First-principles data

rev-vdW-DF2 run on Zr_Ta in the outermost atomic layer of Ta(110) finished: Zr z-coordinate relative to the top atoms of the clean slab (positive towards vacuum) = 0.24 Å, shift of Zr from its lattice site = 0.24 Å, d_min(Zr–Ta) = 2.94 Å, AIM atomic charge q_Zr = 0.67 e, Δr_max (host atoms) = 0.08 Å
rev-vdW-DF2 run on one Zr_Ti substitutional defect at 4.2 Å depth under the TiN(100) surface finished: Zr z-coordinate relative to the top atoms of the clean slab (positive towards vacuum) = -4.24 Å, shift of Zr from its lattice site = 0.01 Å, d_min(Zr–N) = 2.18 Å, d_min(Zr–Ti) = 2.99 Å, AIM atomic charge q_Zr = 1.93 e, Δr_max (host atoms) = 0.10 Å
rev-vdW-DF2 run on one Zr atom filling a single W vacancy 1.2 Å beneath the Si-terminated (112) facet of tetragonal-phase WSi2 finished: Zr z-coordinate relative to the top atoms of the clean slab (positive towards vacuum) = -0.87 Å, shift of Zr from its lattice site = 0.34 Å, d_min(Zr–Si) = 2.66 Å, AIM atomic charge q_Zr = 1.21 e, Δr_max (host atoms) = 0.31 Å
rev-vdW-DF2 run on substitutional Zr at a top-layer Si site of the Si-terminated PtSi(011) surface, axes b < a < c finished: Zr z-coordinate relative to the top atoms of the clean slab (positive towards vacuum) = 0.31 Å, shift of Zr from its lattice site = 0.34 Å, d_min(Zr–Pt) = 2.66 Å, d_min(Zr–Si) = 2.93 Å, AIM atomic charge q_Zr = 1.49 e, Δr_max (host atoms) = 0.06 Å